{"compound": "amorphous-phase CaMgSi2O6", "system": "reaction Si-O + H2O → Si-OH + H-O of one molecule with one Si-O bond, at one 1.62 Å bond picked as typical, with the attacked Si bonded to 4 O, and the leaving O to 1 Si and 2 Ca at angles of 94° and 108° to the bond, with the molecule beside it, before it reacts", "method": "r2SCAN+rVV10", "remark": "a learned potential made the glass; other bonds change too", "distance from the attacked Si to the leaving O [Å]": 1.61, "distance from the attacked Si to the molecule's O [Å]": 3.30, "distance from the molecule's O to the transferred H [Å]": 0.97, "distance from the leaving O to the transferred H [Å]": 3.70}
{"compound": "carbon diffusing along a symmetric Σ3 (111)[1-10] tilt boundary in FCC rhodium", "method": "RPBE", "remark": "the same calculation in r2SCAN missed its lab check", "segregation energy from its most stable site in bulk Rh (negative if bound) [eV]": 0.00}
{"compound": "InGaZnO4", "space_group": "P2/m", "system": "Zn vacancy paired with W replacing In, Ga and Zn ordered in rows, charge +2, spin 1/2, on the In site with 6 O at a mean 2.19 Å, about C1 symmetry, nucleus: Ga with 4 O at 1.85 to 1.88 Å, 2.54 Å from the atom with the most spin", "method": "PBEsol on HSE06 geometries", "remark": "not fully relaxed", "quadrupole coupling eQVzz/h of ⁶⁹Ga [MHz]": 12.9, "net spin on the atom (in its Voronoi cell) [electrons]": -0.003}
{"compound": "cleavage of the Si–O bond by aqueous HF2⁻ in the Si(OH)3-OSi(OH)3 cluster model of SiO2", "system": "1 further explicit water, etchant at 1 mol/L, associative path", "method": "ωB97M-V/SMD//B3LYP-D4", "remark": "this method missed its lab check; with so few waters the separated reactants lie too high, so the etchant seems too reactive", "Gibbs energy barrier at 25 °C (largest rise from the reactants or any minimum reached first) [kJ/mol]": 37.1, "log10 of the Eyring rate per bond in s⁻¹ (25 °C, 1 mol/L of etchant)": 6.3, "log10 of the second-order Eyring rate constant per bond in L mol⁻¹ s⁻¹ (25 °C, dilute limit)": 7.9}
{"compound": "B interstitial located at the Sigma 5 (210)[001] symmetric tilt boundary in L12-ordered Al3Sc", "system": "one segregated atom for every 1.12 nm² of boundary", "method": "r2SCAN meta-GGA", "remark": "not checked against measurements", "Rice-Wang change in the work of separation per solute atom (negative if embrittling) (solute left where the cleavage finds it) [eV]": 0.16, "change in the work of separation per area (solute left where the cleavage finds it) [J/m²]": 0.02, "free-surface segregation energy from an interstitial site in bulk Al3Sc (negative if bound) (solute left where the cleavage finds it) [eV]": -0.73}
{"compound": "beta-Si3N4", "space_group": "P63/m", "system": "Sr on Si's site", "method": "r2SCAN meta-GGA", "remark": "this charge state isn't settled", "distance from the Sr atom to its nearest neighbour, N (charge +4) [Å]": 2.41, "displacement of the Sr atom from the lattice site (charge +4) [Å]": 2.56, "distance from the Sr atom to its nearest neighbour, N (charge +3) [Å]": 2.41, "displacement of the Sr atom from the lattice site (charge +3) [Å]": 2.49, "distance from the Sr atom to its nearest neighbour, N (charge -1) [Å]": 2.35, "displacement of the Sr atom from the lattice site (charge -1) [Å]": 2.26}
{"compound": "m-ZrO2", "system": "Ge replacing Zr, total spin moment of 0 μB in the 0 charge state and 1 μB in the -1 charge state", "method": "r2SCAN meta-GGA", "remark": "one charge is never the lowest (negative U); from an extrapolated curve; such values missed their lab check", "relaxation energy (charge -1, from the geometry of charge 0) [eV]": 1.41, "Huang Rhys factor (charge -1, from the geometry of charge 0)": 46}
{"compound": "threefold-coordinated N with a dangling bond (bonded to three Ga) near the Al2O3/Al0.25Ga0.75N(0001) interface", "system": "1.0 Å into the Al0.25Ga0.75N from interface 2, the N face, (000-1), of Al0.25Ga0.75N against Al2O3, total charge 0, reaction: N• + H2 → N-H + H", "method": "HSE06 hybrid DFT", "remark": "one path at one site in one model; not checked against measurements", "reaction energy (final less initial state) [eV]": -0.57}
{"compound": "HCl on Si(111) terminated by one CH3 group per surface Si atom", "system": "adsorbed as the whole molecule, 0.87 per square nanometre", "method": "rev-vdW-DF2//r2SCAN+rVV10", "remark": "not checked against measurements", "adsorption energy (negative if bound) [eV]": -0.13}
{"compound": "amorphous Ga2O3", "system": "Ga atom (neighbours O at 1.88, 1.89, 1.95, 1.95 and 2.07 Å; nearest metal Ga at 2.84 Å; 4.44 Å from the defect) at an O vacancy holding one H (charge 0; as H on metal; the missing O was bonded to 3 Ga; nearest metals Ga at 1.9 Å, Ga at 2.0 Å, Ga at 3.0 Å, Ga at 3.0 Å and Ga at 3.0 Å)", "method": "LAK on r2SCAN geometries", "remark": "a learned potential made the glass; this form is never the stable one in HSE06", "net s spin on the atom (in its PAW sphere) [electrons]": 0.004, "net p spin on the atom (in its PAW sphere) [electrons]": 0.002, "net d spin on the atom (in its PAW sphere) [electrons]": 0.001}
{"compound": "the reaction SiHN(C(CH3)(NCH3))(CH3)* → SiN(C(CH3)(NCH3))(CH3)* + H* on Co/Si-terminated CoSi(100)", "method": "optB88-vdW//rev-vdW-DF2", "remark": "not checked against measurements", "reaction energy (each species adsorbed separately) [eV]": 0.26}
{"compound": "oxidation of the Ge-H bond in the SiGe cluster model Ge(SiH3)2(OH)-H by aqueous peracetic acid", "system": "3 additional explicit water molecules, 1 M etchant, single-step oxidation", "method": "ωB97M-V/SMD//B3LYP-D4", "remark": "this method missed its lab check", "electronic energy of the reactant complex relative to the separated reactants [kJ/mol]": -38.7, "electronic energy of the product complex relative to the separated reactants [kJ/mol]": -425.8}
{"compound": "gas-phase dissociative electron attachment e⁻ + GeCl3(NEt2) → GeCl2(NEt2)⁻ + Cl", "method": "PBE0-D3(BJ)//ωB97X-D3(BJ)", "remark": "not checked against measurements", "thermochemical threshold energy at 0 K [eV]": 0.80}
{"compound": "the reaction CC(C)O* → CCO* + C* on Mo(321)", "method": "harmonic transition-state theory on rev-vdW-DF2", "remark": "this method missed its lab check on barriers", "log10 of the forward rate constant in s⁻¹ (200 °C)": 3.2, "log10 of the forward rate constant in s⁻¹ (300 °C)": 5.0, "log10 of the forward rate constant in s⁻¹ (400 °C)": 6.3, "log10 of the backward rate constant in s⁻¹ (300 °C, per site at unit coverages)": 1.9}
{"compound": "CH3CH2CH2CH2 adsorbed on Al-terminated γ-TiAl(110)", "method": "rev-vdW-DF2", "shortest bond from adsorbate C to surface Al [Å]": 2.02, "C-C bond length within the adsorbate [Å]": 1.53}
{"compound": "gaseous Sn(SiH3)3⁺", "system": "singlet, cation of: tris(silyl)tin", "method": "ωB97X-D3(BJ)", "zero-point energy [eV]": 2.032}
{"compound": "MgO", "space_group": "Fm-3m", "system": "Mg primary knock-on atom (PKA), E_PKA = 81 eV, one run, T = 0 K, 184 atoms, CN = 6 (O), initial velocity along [-1 -0.15 0.14], 12° off the PKA→bonded neighbor vector, impact parameter b = 0.4 Å to O 2.0 Å ahead", "method": "r2SCAN molecular dynamics", "kinetic energy of the struck atom (at 386.69 fs) [eV]": 0.36, "kinetic energy of the struck atom (at 577.93 fs) [eV]": 0.02}
{"compound": "perovskite-type SrTiO3 in which barium replaces 1 of the strontium atoms in 4 formula units", "system": "(001) film clamped to the lattice of LaNiO3, space group Cmm2, pseudocubic axes a ≤ b, single domain at 0 K and fixed strain", "method": "r2SCAN+rVV10 with PBEsol's Born charges and ε∞", "remark": "this method missed its lab check; for one orientation of the dopants; the cell is polar, so this may be a frozen ferroelectric's response; omits the quantum motion that keeps real SrTiO3 non-polar", "mean static permittivity": 57.6, "static permittivity normal to the film": 34.5, "static permittivity along a": 63.3, "static permittivity along b": 75.1, "static permittivity along c": 34.5}
{"compound": "dissociative electron attachment to gas-phase ZnH(OH) yielding H⁻ and Zn(OH)", "method": "ωB97M-V//ωB97X-D3(BJ)", "remark": "not checked against measurements", "thermochemical threshold energy at 0 K [eV]": 2.74}
{"compound": "interstitial O in amorphous In-Zn oxide (In:Zn = 2:1)", "system": "at a site where it rests at charge 0 as a peroxide ion, with O bonded to Zn at 2.02 Å, In at 2.31 Å, and O bonded to In at 2.12 Å, Zn at 2.15 Å, Zn at 2.16 Å", "method": "r2SCAN meta-GGA", "remark": "a learned potential made the glass; not checked against measurements, and a related check on crystals missed; the RPA puts such levels lower in energy; one site in one model", "transition level below conduction band (0/-2) [eV]": 0.36}
{"compound": "α-cristobalite SiO2(101) with 4.9 NH2 per nm²", "system": "Hf atom (in Cl3Hf; bonded to 3 Cl, and to 3 N of the surface) of the adsorbed product of the step N-H* + HfCl4 → N-HfCl3* + HCl, coverage 0.61 per nm²", "method": "r2SCAN ΔSCF on r2SCAN+rVV10 geometries", "remark": "its lab check passed, but had no case like this; one of several forms of this termination; the surface is metastable, as it has a lower form; its calibration, in a metal, may not carry over; the product may have lower forms; less sure for a transition metal in a compound", "core-level Hf 4f7/2 binding energy (from the vacuum level of the adsorbate-free surface, calibrated to one measured line) [eV]": 21.06}
{"compound": "amorphous silicon nitride with excess silicon and 13 at.% incorporated H (SiN:H, simulated as Si52N56H16)", "system": "reaction Si-N + HF → Si-F + H-N of one molecule with one Si-N bond, representative scissile bond of 1.75 Å, attacked Si center 4-fold coordinated by N, departing N 3-fold by Si, angled 118° and 127° from that bond", "method": "PBE0-D3(BJ) on r2SCAN+rVV10 geometries", "remark": "the glass is a bond-switching model; the attacked bond doesn't fully break; a higher saddle may lie on the way", "calculated gap of the cell at Γ (at the transition state) [eV]": 4.01}
{"compound": "a shorted capacitor of wurtzite Al0.67Sc0.33N (0001) between Si-ended CoSi2(111) electrodes", "system": "8 cation planes thick, ordered alloy with zigzag chains of the rarer cation, fluorite-type CoSi2 strained to fit the film, abrupt single-domain model, polarized from bottom to top, with one N moved from the film's outermost layer into the electrode at the bottom interface, one per 83 Å², neutral cell, planes counted from the interface that the polarization points away from", "method": "r2SCAN+rVV10", "remark": "not checked against measurements; an electrode reconstructed", "out-of-plane polar cation-anion offset in cation plane 1 [Å]": 0.47, "out-of-plane polar cation-anion offset in cation plane 2 [Å]": 0.52, "out-of-plane polar cation-anion offset in cation plane 3 [Å]": 0.52, "out-of-plane polar cation-anion offset in cation plane 4 [Å]": 0.51, "out-of-plane polar cation-anion offset in cation plane 5 [Å]": 0.51, "out-of-plane polar cation-anion offset in cation plane 6 [Å]": 0.51}
{"compound": "m-HfO2", "system": "oxygen–hafnium divacancy, lowest formation energy configuration for each q", "method": "DD-r2SCAN", "remark": "a doubtful electronic state; its two charges lie on unlike sites or axes; not checked against measurements", "transition level above valence band (-2/-3) [eV]": 5.56, "pressure coefficient of the transition level's height above the valence band (-2/-3) [meV/GPa]": 23, "pressure coefficient of the transition level's depth below the conduction band (-2/-3) [meV/GPa]": -15}